We ran RPBE + defect scattering theory on a defect pair of interstitial oxygen and a silicon vacancy in LaSi$_{2}$ in I4$_{1}$/amd (remark: not checked against measurements) and found that its isotropic average of the dilute-limit defect resistivity per at.% is 31.7 μΩ cm per at.%. When a defect pair of interstitial oxygen and a silicon vacancy in OsSi in Pm$\bar{3}$m is calculated with r2SCAN + defect scattering theory (remark: not checked against measurements; spin-orbit coupling would change it), the dilute-limit defect resistivity per at.% is 47.2 μΩ cm per at.%. When a defect pair of interstitial nitrogen and an aluminum vacancy in Al$_{3}$Zr in Pm$\bar{3}$m is calculated with PBEsol + defect scattering theory (remark: not checked against measurements), the dilute-limit defect resistivity per at.% is 12.0 μΩ cm per at.%. When an added Mo atom in Mo5Si3 in I4/mcm (having taken the site of one Si, which it pushed off) is calculated with RPBE + defect scattering theory (remark: not checked against measurements; less reliable, as a host atom has left its site), the isotropic average of the dilute-limit defect resistivity per at.% is 117 μΩ cm per at.%. We ran RPBE + defect scattering theory on interstitial nitrogen in Pt$_{2}$Al$_{3}$ in P$\bar{3}$m1 (with one platinum atom dislodged from its original site) (remark: not checked against measurements; less reliable, as a host atom has left its site; spin-orbit coupling would change it) and found that its isotropic average of the dilute-limit defect resistivity per at.% is 42.3 μΩ cm per at.%. We ran PBEsol + defect scattering theory on a defect pair of interstitial oxygen and a silicon vacancy in Ni$_{2}$Si in Pnma (remark: not checked against measurements) and found that its isotropic average of the dilute-limit defect resistivity per at.% is 34.8 μΩ cm per at.%. When one extra Nb atom in Nb$_{3}$Al in Pm$\bar{3}$n (in an Al site, the original Al pushed off it) is calculated with RPBE + defect scattering theory (remark: not checked against measurements; the lattice has imaginary phonons in one or more functionals; may not be converged with the cell's size; less reliable, as a host atom has left its site; may depend on the cell's size), the dilute-limit defect resistivity per at.% is 70.6 μΩ cm per at.%. We ran r2SCAN + defect scattering theory on Cl at a vacancy of Si near Si on Pd's site in PdSi in Pnma (remark: not checked against measurements; less reliable, as a host atom has left its site) and found that its isotropic average of the dilute-limit defect resistivity per at.% is 47.1 μΩ cm per at.%, its specific residual resistivity along the a axis (dilute limit) is 36.6 μΩ cm per at.%, its dilute-limit defect resistivity per at.% for current along b is 49.8 μΩ cm per at.% and its residual resistivity increase per at.% of defects along [001], dilute limit is 55.0 μΩ cm per at.%. We ran r2SCAN + defect scattering theory on a defect pair of interstitial carbon and a lattice vacancy in Ir in Fm$\bar{3}$m and found that its dilute-limit defect resistivity per at.% is 5.36 μΩ cm per at.%. When interstitial N next to a vacancy of Al in IrAl in Pm-3m is calculated with r2SCAN + defect scattering theory (remark: not checked against measurements; only metastable, as the same atoms are lower as a pair), the dilute-limit defect resistivity per at.% is 40.4 μΩ cm per at.%. We ran RPBE + defect scattering theory on interstitial N next to a vacancy of Al in PtAl2 in Fm-3m (remark: not checked against measurements; only metastable, as the same atoms are lower as a pair) and found that its dilute-limit defect resistivity per at.% is 17.3 μΩ cm per at.%. When a defect pair of interstitial nitrogen and an aluminum vacancy in CuAl in C2/m (Al(4i) vacancy, first neighbor Cu at 2.50 Å, β = 125°) is calculated with LAK + defect scattering theory (remark: not checked against measurements; only metastable, as the same atoms are lower as a pair), the isotropic average of the dilute-limit defect resistivity per at.% is 30.2 μΩ cm per at.%. We ran r2SCAN + defect scattering theory on a defect pair of interstitial oxygen and an aluminum vacancy in Al$_{3}$Ni in Pnma (8d-site Al vacancy) (remark: not checked against measurements; only metastable, as the same atoms are lower as a pair; another form has nearly the same energy) and found that its isotropic average of the dilute-limit defect resistivity per at.% is 37.6 μΩ cm per at.%, its specific residual resistivity along the a axis (dilute limit) is 42.1 μΩ cm per at.%, its dilute-limit defect resistivity per at.% for current along b is 32.0 μΩ cm per at.% and its residual resistivity increase per at.% of defects along [001], dilute limit is 38.7 μΩ cm per at.%. We ran r2SCAN + defect scattering theory on a defect pair of interstitial oxygen and an aluminum vacancy in Al$_{6}$Re in Cmcm (vacancy on the 8g Al site, in a hole beside the vacant site) (remark: not checked against measurements; only the initial slope, as a whole at.% may add far less) and found that its isotropic average of the dilute-limit defect resistivity per at.% is 69.8 μΩ cm per at.%, its specific residual resistivity along the a axis (dilute limit) is 107 μΩ cm per at.%, its dilute-limit defect resistivity per at.% for current along b is 51.2 μΩ cm per at.% and its residual resistivity increase per at.% of defects along [001], dilute limit is 51.8 μΩ cm per at.%. When interstitial chlorine in Cu$_{2}$Al$_{3}$ in P$\bar{3}$m1 (with one copper atom dislodged from its original site) is calculated with r2SCAN + defect scattering theory (remark: not checked against measurements; less reliable, as a host atom has left its site), the isotropic average of the dilute-limit defect resistivity per at.% is 33.0 μΩ cm per at.%, the specific residual resistivity along the a axis (dilute limit) is 29.8 μΩ cm per at.% and the residual resistivity increase per at.% of defects along [001], dilute limit is 39.3 μΩ cm per at.%. We ran LAK + defect scattering theory on a defect pair of interstitial nitrogen and a lattice vacancy in Al in Fm$\bar{3}$m and found that its dilute-limit defect resistivity per at.% is 5.56 μΩ cm per at.%. We ran PBEsol + defect scattering theory on interstitial O next to a vacancy of Si in YSi in Cmcm (remark: not checked against measurements) and found that its isotropic average of the dilute-limit defect resistivity per at.% is 77.7 μΩ cm per at.%. We ran r2SCAN + defect scattering theory on interstitial W next to a vacancy of Si in NiSi2 in Fm-3m (in a hole beside the vacant site) (remark: not checked against measurements; the real crystal may never be dilute in its defects) and found that its dilute-limit defect resistivity per at.% is 31.2 μΩ cm per at.%. We ran r2SCAN + defect scattering theory on a defect pair of interstitial carbon and a lattice vacancy in Au in Fm$\bar{3}$m and found that its dilute-limit defect resistivity per at.% is 10.3 μΩ cm per at.%. When a defect pair of interstitial carbon and a titanium vacancy in Ti$_{5}$Si$_{3}$ in P6$_{3}$/mcm (V_Ti on Wyckoff 6g) is calculated with PBEsol + defect scattering theory (remark: not checked against measurements; only the initial slope, as a whole at.% may add far less; probably only metastable against splitting into two defects), the isotropic average of the dilute-limit defect resistivity per at.% is 97.5 μΩ cm per at.%. When interstitial N next to a vacancy of Al in Al2Ti in Cmmm (vacancy on the 2d Al site, in a hole beside the vacant site, with the a axis shorter than b) is calculated with RPBE + defect scattering theory (remark: not checked against measurements), the isotropic average of the dilute-limit defect resistivity per at.% is 18.8 μΩ cm per at.%. When interstitial C next to a vacancy of Nb in NbSi2 in P6222 (in a hole beside the vacant site) is calculated with PBEsol + defect scattering theory (remark: not checked against measurements), the isotropic average of the dilute-limit defect resistivity per at.% is 82.9 μΩ cm per at.%. We ran r2SCAN + defect scattering theory on one extra Al atom in Al$_{3}$Li in Pm$\bar{3}$m (in a Li site, the original Li pushed off it) (remark: not checked against measurements; less reliable, as a host atom has left its site) and found that its dilute-limit defect resistivity per at.% is 4.26 μΩ cm per at.%. When a defect pair of interstitial nitrogen and an aluminum vacancy in Al$_{2}$La in Fd$\bar{3}$m is calculated with r2SCAN + defect scattering theory (remark: not checked against measurements), the dilute-limit defect resistivity per at.% is 48.0 μΩ cm per at.%. We ran LAK + defect scattering theory on a defect pair of interstitial carbon and a copper vacancy in CuAl$_{2}$ in I4/mcm (remark: not checked against measurements) and found that its isotropic average of the dilute-limit defect resistivity per at.% is 12.6 μΩ cm per at.%. When the rearranged defect that started as Cl on the Al site in LiAl in Fd$\bar{3}$m is calculated with RPBE + defect scattering theory (remark: not checked against measurements; a host atom left its site as it relaxed), the dilute-limit defect resistivity per at.% is 98.6 μΩ cm per at.%. When O at a vacancy of Pt near Pt on Al's site in PtAl in P2$_{1}$3 is calculated with LAK + defect scattering theory (remark: not checked against measurements; only the initial slope, as a whole at.% may add far less), the dilute-limit defect resistivity per at.% is 204 μΩ cm per at.%.